Relaxed structures from a DFT study of interstitial Cu at the Al core of the 30° Shockley partial in AlAs (F-43m)

They can include metastable forms and reference structures, such as a clean host or a free molecule. Learned potentials proposed many of the starting structures, and made any amorphous part.

The defect in the dipole's cell (Al288As288Cu, charge +3), relaxed in r2SCAN:
577
Lattice="21.4726 -19.6914 0.9582 20.3661 19.6914 -0.876 0 0 16.0645" pbc="T T T"
As 12.512 9.411 -0.369
Al 14.846 10.224 -0.258
Al 28.765 10.245 -0.315
As 17.216 6.144 -0.201
As 24.181 6.14 -0.161
Al 19.537 6.956 -0.165
Al 26.482 6.971 -0.209
As 19.511 9.413 -0.189
As 26.461 9.418 -0.229
Al 21.83 10.228 -0.181
As 14.872 12.696 -0.245
As 21.832 12.686 -0.156
Al 17.209 13.506 -0.17
Al 24.146 13.504 -0.182
As 21.94 2.859 -0.074
Al 17.285 3.689 -0.129
Al 24.238 3.688 -0.089
As 17.269 15.972 -0.094
As 24.168 15.961 -0.113
Al 19.608 16.807 -0.065
Al 15.241 0.419 0.045
Al 28.877 0.468 0.046
As 12.996 -0.457 0.128
As 19.766 -0.412 0.059
Cu 31.763 -0.129 0.144
Al 22.071 0.406 0.051
Al 19.902 -2.867 0.174
Al 13.017 -2.918 0.279
Al 26.884 -2.894 0.263
As 29.328 -6.978 0.401
As 31.678 -3.661 0.43
Al 10.743 -6.299 0.46
Al 31.66 -6.159 0.498
As 10.779 -3.89 0.466
As 8.401 -7.009 0.588
Al 6.101 -2.897 0.703
Al 34.03 -2.875 0.774
As 6.146 -0.426 0.84
Al 3.907 0.446 0.941
As 34.071 -0.373 1.008
As 41.25 -0.418 1.034
Al 38.958 0.426 1.079
As 4.235 2.887 1.195
Al 6.598 3.683 1.268
As 6.652 6.143 1.373
Al 34.545 3.789 1.45
As 34.585 6.223 1.497
Al 8.998 6.922 1.559
Al 11.345 10.239 1.62
As 11.441 2.819 1.666
As 32.227 3.065 1.657
As 13.706 6.137 1.714
Al 29.94 7.039 1.675
As 29.936 9.473 1.68
As 9.595 -0.61 1.752
Al 13.764 3.677 1.79
As 27.656 6.162 1.791
Al 16.036 6.953 1.793
Al 23.017 6.957 1.847
As 16.02 9.416 1.761
As 22.99 9.411 1.825
Al 18.348 10.229 1.816
Al 25.301 10.23 1.788
As 18.362 12.692 1.84
As 25.296 12.683 1.811
As 18.459 2.865 1.903
As 25.41 2.864 1.925
Al 20.771 3.683 1.923
Al 27.693 3.713 1.872
As 20.705 6.138 1.852
Al 20.687 13.511 1.861
As 20.737 15.972 1.935
Al 23.059 16.807 1.921
As 30.049 -0.462 2.003
Al 21.081 -15.978 2.149
As 16.313 -0.41 2.109
As 23.243 -0.424 2.076
Al 11.787 0.405 2.055
Al 18.615 0.414 2.069
Al 25.528 0.413 2.073
As 18.755 -16.81 2.179
As 21.141 -13.522 2.235
Al 23.468 -12.707 2.249
As 21.077 -3.69 2.192
Al 16.441 -2.865 2.214
Al 23.388 -2.879 2.206
Al 16.535 -12.668 2.293
As 16.532 -10.221 2.324
As 23.487 -10.247 2.282
Al 18.848 -9.411 2.281
Al 25.814 -9.443 2.331
As 18.822 -6.957 2.268
As 25.803 -6.979 2.308
Al 14.183 -6.154 2.348
Al 21.137 -6.147 2.256
As 14.142 -3.698 2.307
As 28.081 -3.71 2.304
Al 28.129 -6.178 2.386
Al 9.563 -3.01 2.392
Al 30.401 -2.9 2.367
As 30.493 -10.289 2.477
Al 11.893 -9.431 2.461
As 11.881 -6.989 2.493
As 32.839 -6.967 2.533
Al 32.165 0.77 2.468
Al 7.238 -6.2 2.608
Al 35.178 -6.167 2.706
As 7.252 -3.751 2.662
Al 7.495 0.416 2.729
As 35.228 -3.687 2.774
Al 37.586 -2.883 2.869
As 2.833 -0.421 2.955
As 37.732 -0.414 3.033
Al 0.547 0.426 2.997
Al 35.445 0.445 3.139
As 7.818 2.824 3.262
As 35.652 2.893 3.415
Al 33.436 7.027 3.531
Al 10.188 3.586 3.607
As 10.18 6.07 3.595
As 12.513 9.408 3.649
Al 31.129 3.877 3.709
As 31.104 6.292 3.676
Al 12.51 6.929 3.701
Al 28.773 10.262 3.704
As 14.945 2.859 3.838
As 17.211 6.137 3.817
Al 26.491 6.976 3.803
As 19.512 9.414 3.827
As 26.469 9.427 3.787
Al 14.845 10.228 3.756
Al 21.832 10.232 3.835
As 14.866 12.701 3.767
Al 17.202 13.511 3.845
Al 24.16 13.516 3.834
As 21.948 2.862 3.942
As 28.891 2.887 3.86
Al 17.275 3.678 3.892
Al 24.246 3.69 3.926
As 24.189 6.143 3.855
Al 19.534 6.954 3.852
As 21.843 12.694 3.86
As 17.253 15.978 3.919
As 24.213 15.979 3.902
Al 19.59 16.806 3.95
As 22.221 -16.808 4.148
As 19.8 -0.415 4.076
As 26.713 -0.422 4.092
Al 15.089 0.412 4.084
Al 22.093 0.41 4.075
Al 28.99 0.433 4.081
Al 17.612 -15.973 4.199
Al 24.556 -15.981 4.167
As 17.611 -3.689 4.219
As 24.573 -3.697 4.233
Al 19.915 -2.869 4.193
As 12.751 -0.424 4.191
As 17.668 -13.515 4.283
As 24.625 -13.522 4.26
Al 19.99 -12.695 4.251
Al 26.96 -12.715 4.329
As 20.001 -10.237 4.286
Al 15.381 -9.41 4.345
Al 22.323 -9.424 4.287
As 15.357 -6.962 4.339
As 22.305 -6.964 4.272
Al 24.627 -6.159 4.303
Al 17.666 -6.142 4.279
Al 12.959 -2.876 4.3
Al 26.888 -2.88 4.281
As 13.072 -10.232 4.435
As 26.992 -10.248 4.351
As 29.339 -6.961 4.414
As 31.701 -3.607 4.417
Al 29.327 -9.444 4.461
Al 10.688 -6.135 4.485
Al 31.666 -6.112 4.505
As 10.645 -3.648 4.497
As 8.393 -6.982 4.606
Al 6.172 -2.896 4.715
Al 34.08 -2.877 4.795
As 6.427 -0.431 4.808
Al 4.087 0.415 4.929
As 41.193 -0.418 5.047
Al 32.281 0.682 5.039
Al 38.906 0.429 5.087
As 34.419 -0.449 5.179
As 4.263 2.871 5.202
Al 6.614 3.674 5.266
As 6.661 6.138 5.377
Al 34.577 3.801 5.458
As 34.6 6.233 5.517
Al 9.003 6.925 5.567
Al 11.343 10.249 5.631
As 11.397 2.789 5.707
As 32.29 3.034 5.679
As 13.694 6.119 5.734
Al 29.94 7.045 5.699
As 29.936 9.478 5.702
Al 13.74 3.653 5.815
As 27.659 6.161 5.804
Al 16.027 6.946 5.808
As 16.015 9.412 5.775
As 22.989 9.41 5.841
Al 18.344 10.228 5.83
Al 25.299 10.227 5.803
As 25.291 12.678 5.832
As 18.465 2.866 5.917
As 25.419 2.863 5.939
Al 20.776 3.684 5.936
Al 27.703 3.709 5.854
As 20.707 6.138 5.867
Al 23.018 6.956 5.86
As 18.361 12.693 5.851
Al 20.686 13.513 5.872
As 20.737 15.976 5.942
Al 23.061 16.814 5.922
As 16.332 -0.416 6.064
As 23.261 -0.419 6.102
As 30.291 -0.368 6.069
Al 18.628 0.414 6.058
Al 25.555 0.412 6.088
As 18.745 -16.808 6.188
Al 21.072 -15.975 6.162
As 21.139 -13.518 6.25
As 21.082 -3.686 6.215
Al 16.442 -2.869 6.214
Al 23.395 -2.875 6.224
Al 16.547 -12.662 6.309
Al 23.466 -12.696 6.265
As 16.538 -10.215 6.346
As 23.491 -10.236 6.298
Al 18.853 -9.406 6.3
Al 25.82 -9.43 6.348
As 18.825 -6.952 6.291
As 25.818 -6.963 6.323
Al 14.188 -6.158 6.347
Al 21.141 -6.143 6.276
As 14.144 -3.705 6.285
As 28.121 -3.678 6.309
Al 11.659 0.392 6.273
Al 11.894 -9.434 6.442
As 11.884 -6.994 6.439
Al 28.145 -6.151 6.396
Al 30.441 -2.826 6.353
As 30.495 -10.286 6.489
As 32.836 -6.956 6.541
Al 7.233 -6.21 6.64
Al 9.536 -3.006 6.63
Al 35.182 -6.182 6.733
As 7.23 -3.766 6.717
As 35.239 -3.712 6.808
Al 37.594 -2.888 6.901
As 2.851 -0.41 6.901
Al 0.554 0.427 6.969
Al 7.365 0.441 6.951
As 37.815 -0.427 7.115
Al 35.565 0.467 7.158
As 9.539 -0.602 7.252
As 7.779 2.859 7.298
As 35.692 2.91 7.428
Al 33.436 7.044 7.539
Al 10.165 3.605 7.637
As 10.172 6.084 7.613
Al 31.111 3.816 7.672
As 31.121 6.245 7.682
Al 12.506 6.935 7.715
As 12.511 9.413 7.661
Al 28.765 10.247 7.725
As 17.215 6.146 7.831
Al 26.486 6.968 7.814
As 19.51 9.416 7.842
As 26.462 9.416 7.803
Al 14.847 10.222 7.775
Al 21.828 10.231 7.85
As 14.874 12.692 7.79
Al 24.144 13.506 7.849
As 14.967 2.861 7.85
As 28.868 2.902 7.876
Al 17.283 3.691 7.903
Al 24.248 3.686 7.936
As 24.185 6.139 7.871
Al 19.536 6.958 7.865
As 21.83 12.689 7.875
Al 17.209 13.506 7.864
As 17.271 15.972 7.942
As 24.165 15.963 7.919
Al 29.041 0.463 8.026
As 21.948 2.86 7.959
Al 19.61 16.808 7.97
As 19.78 -0.409 8.098
As 26.768 -0.417 8.105
Al 15.239 0.42 8.078
Al 22.089 0.408 8.094
As 22.223 -16.807 8.155
Al 17.64 -15.959 8.221
Al 24.561 -15.983 8.171
As 17.597 -3.68 8.237
As 24.592 -3.688 8.247
Al 19.907 -2.863 8.209
As 12.994 -0.457 8.16
As 17.682 -13.506 8.301
As 24.628 -13.523 8.266
Al 20.001 -12.687 8.269
Al 26.965 -12.723 8.339
As 20.01 -10.231 8.302
Al 22.331 -9.418 8.304
As 22.316 -6.958 8.288
Al 24.638 -6.151 8.317
Al 17.657 -6.136 8.296
Al 13.016 -2.918 8.312
Al 26.912 -2.876 8.284
As 26.994 -10.253 8.365
Al 15.372 -9.403 8.361
As 15.343 -6.952 8.358
As 29.338 -6.962 8.427
As 31.687 -3.613 8.425
As 13.053 -10.205 8.451
Al 29.327 -9.446 8.474
Al 10.743 -6.298 8.494
Al 31.665 -6.118 8.519
As 10.778 -3.89 8.5
As 8.401 -7.007 8.625
Al 6.099 -2.896 8.735
Al 34.053 -2.9 8.802
As 6.142 -0.425 8.871
Al 3.903 0.447 8.972
As 34.324 -0.424 9.101
As 41.273 -0.419 9.075
Al 38.988 0.428 9.124
As 4.232 2.888 9.226
Al 6.596 3.684 9.299
As 6.651 6.145 9.404
Al 34.613 3.803 9.46
As 34.598 6.233 9.523
Al 32.275 0.68 9.582
Al 8.998 6.924 9.59
Al 11.343 10.245 9.648
As 11.44 2.819 9.697
As 32.289 3.055 9.683
As 13.706 6.137 9.745
Al 29.952 7.024 9.706
As 29.942 9.462 9.717
As 9.592 -0.61 9.783
Al 13.763 3.678 9.821
As 27.66 6.17 9.821
Al 16.036 6.953 9.826
As 16.02 9.415 9.795
Al 18.347 10.228 9.848
Al 25.299 10.231 9.817
As 25.295 12.683 9.842
As 18.457 2.866 9.933
Al 20.77 3.685 9.95
Al 27.69 3.725 9.869
As 20.703 6.14 9.882
Al 23.015 6.959 9.874
As 22.988 9.413 9.855
As 18.363 12.691 9.873
Al 20.687 13.51 9.894
As 25.418 2.863 9.956
As 20.738 15.972 9.971
Al 23.06 16.807 9.955
As 16.31 -0.41 10.139
As 23.292 -0.415 10.112
As 30.216 -0.407 10.125
Al 11.784 0.405 10.087
Al 18.612 0.415 10.098
Al 25.595 0.415 10.099
As 18.766 -16.805 10.212
Al 21.089 -15.974 10.182
As 21.09 -3.682 10.224
Al 16.441 -2.865 10.246
Al 23.405 -2.872 10.236
As 21.147 -13.517 10.268
Al 16.55 -12.662 10.322
Al 23.474 -12.701 10.281
As 23.494 -10.239 10.314
Al 18.855 -9.405 10.313
As 18.829 -6.951 10.3
As 25.818 -6.965 10.339
Al 21.145 -6.14 10.288
As 14.142 -3.699 10.34
As 28.119 -3.684 10.329
As 16.538 -10.216 10.356
Al 25.822 -9.432 10.362
Al 14.183 -6.154 10.38
Al 28.146 -6.16 10.413
Al 9.562 -3.009 10.424
Al 30.449 -2.882 10.39
As 30.493 -10.286 10.507
Al 11.895 -9.433 10.492
As 11.881 -6.991 10.526
As 32.836 -6.958 10.556
Al 7.236 -6.197 10.642
Al 35.18 -6.179 10.746
As 7.251 -3.749 10.694
As 35.233 -3.702 10.817
Al 7.493 0.417 10.76
Al 37.591 -2.89 10.909
As 2.839 -0.421 10.992
Al 0.555 0.426 11.04
As 37.778 -0.421 11.097
Al 35.524 0.482 11.132
As 7.816 2.824 11.293
As 35.681 2.918 11.45
Al 10.187 3.586 11.639
As 10.18 6.071 11.627
Al 33.448 7.018 11.56
Al 31.103 3.817 11.714
As 31.125 6.24 11.701
Al 12.509 6.929 11.731
As 12.511 9.408 11.677
Al 28.773 10.26 11.733
As 17.21 6.136 11.849
Al 26.485 6.98 11.83
As 26.467 9.429 11.817
Al 14.845 10.224 11.791
As 14.867 12.697 11.806
As 14.944 2.859 11.869
As 28.855 2.931 11.903
Al 17.274 3.678 11.923
Al 24.238 3.695 11.948
As 24.185 6.146 11.883
Al 19.533 6.953 11.883
As 19.512 9.413 11.86
Al 21.831 10.232 11.867
As 21.843 12.693 11.892
Al 17.203 13.505 11.88
Al 24.16 13.515 11.866
As 24.214 15.979 11.935
As 21.944 2.863 11.968
As 17.255 15.972 11.958
Al 19.593 16.804 11.987
As 19.8 -0.415 12.099
Al 15.086 0.412 12.114
Al 22.092 0.411 12.089
Al 29.034 0.518 12.08
As 22.222 -16.806 12.185
Al 17.641 -15.959 12.237
Al 24.557 -15.98 12.201
As 17.611 -3.69 12.249
Al 19.916 -2.869 12.221
As 12.748 -0.424 12.223
As 26.782 -0.418 12.153
As 17.677 -13.505 12.318
As 24.625 -13.522 12.292
Al 19.999 -12.687 12.284
As 20.006 -10.23 12.318
Al 22.329 -9.418 12.319
As 22.313 -6.957 12.304
Al 24.637 -6.152 12.333
Al 17.666 -6.143 12.31
As 24.592 -3.686 12.265
Al 12.958 -2.877 12.332
Al 26.914 -2.885 12.309
Al 26.96 -12.715 12.361
As 26.992 -10.248 12.383
Al 15.381 -9.414 12.377
As 15.356 -6.965 12.371
As 29.337 -6.964 12.446
As 13.071 -10.241 12.467
Al 29.326 -9.447 12.492
Al 10.687 -6.136 12.517
Al 31.667 -6.132 12.539
As 10.644 -3.649 12.529
As 31.692 -3.626 12.459
As 8.393 -6.984 12.637
Al 6.172 -2.895 12.748
Al 34.06 -2.898 12.824
As 6.431 -0.43 12.842
Al 4.091 0.415 12.964
As 34.343 -0.423 13.099
As 41.201 -0.421 13.093
Al 38.919 0.43 13.14
As 4.264 2.871 13.235
Al 6.614 3.673 13.299
As 6.66 6.137 13.409
Al 34.599 3.797 13.501
As 34.594 6.227 13.556
Al 9.002 6.922 13.599
As 11.397 2.789 13.738
As 32.272 3.051 13.717
Al 29.943 7.028 13.721
As 29.938 9.464 13.723
Al 11.345 10.239 13.664
Al 13.74 3.653 13.847
As 13.694 6.119 13.766
As 27.65 6.175 13.835
Al 16.028 6.944 13.842
As 16.016 9.409 13.809
Al 25.298 10.226 13.835
Al 32.369 0.673 13.859
As 18.463 2.865 13.947
Al 27.664 3.733 13.909
As 20.705 6.138 13.898
Al 23.016 6.956 13.892
As 22.988 9.41 13.872
Al 18.345 10.225 13.863
As 18.363 12.689 13.885
As 25.291 12.677 13.863
Al 20.688 13.51 13.906
As 25.394 2.866 13.965
Al 20.773 3.684 13.966
As 20.741 15.973 13.976
Al 23.063 16.812 13.956
As 16.329 -0.417 14.092
As 23.239 -0.423 14.116
Al 18.625 0.413 14.082
Al 25.522 0.417 14.101
As 18.748 -16.807 14.233
Al 21.076 -15.975 14.201
As 21.08 -3.689 14.244
Al 16.44 -2.871 14.244
As 30.236 -0.444 14.231
As 21.139 -13.518 14.285
Al 16.546 -12.665 14.344
Al 23.465 -12.698 14.299
As 23.489 -10.239 14.33
Al 18.851 -9.409 14.332
As 18.823 -6.955 14.322
Al 21.139 -6.146 14.307
As 14.142 -3.707 14.316
Al 23.392 -2.878 14.252
Al 11.66 0.392 14.306
As 16.534 -10.218 14.379
Al 25.818 -9.436 14.381
As 25.811 -6.97 14.357
Al 14.186 -6.161 14.379
Al 28.14 -6.172 14.433
As 28.106 -3.695 14.355
Al 30.446 -2.938 14.435
As 30.494 -10.289 14.521
Al 11.893 -9.439 14.473
As 11.883 -6.998 14.469
As 32.836 -6.966 14.576
Al 7.233 -6.21 14.67
As 7.23 -3.766 14.748
Al 9.536 -3.006 14.662
Al 35.176 -6.176 14.766
As 35.222 -3.697 14.844
Al 37.585 -2.893 14.933
As 2.856 -0.412 14.936
Al 0.56 0.425 15.008
Al 7.367 0.441 14.984
As 37.757 -0.427 15.137
Al 35.492 0.454 15.189
As 9.541 -0.602 15.286
As 7.78 2.859 15.331
As 35.666 2.897 15.483
As 10.172 6.083 15.646
Al 33.425 7.037 15.582
Al 10.166 3.605 15.67
Al 31.074 3.818 15.745
As 31.104 6.246 15.714
Al 12.507 6.932 15.748
As 14.968 2.86 15.882
As 28.828 2.901 15.904
As 26.649 -0.441 16.125
As 22.226 -16.81 16.192
Al 24.563 -15.985 16.205
Al 17.622 -15.968 16.259
As 17.671 -13.513 16.337
As 24.626 -13.527 16.3
Al 19.993 -12.694 16.302
As 20.003 -10.238 16.335
Al 22.324 -9.426 16.337
As 22.305 -6.968 16.321
Al 17.654 -6.139 16.328
As 17.593 -3.683 16.267
As 24.57 -3.703 16.28
Al 26.963 -12.729 16.372
As 26.989 -10.26 16.398
Al 15.368 -9.407 16.395
As 15.339 -6.955 16.39
Al 24.626 -6.164 16.351
As 13.048 -10.211 16.484
Al 29.323 -9.459 16.509
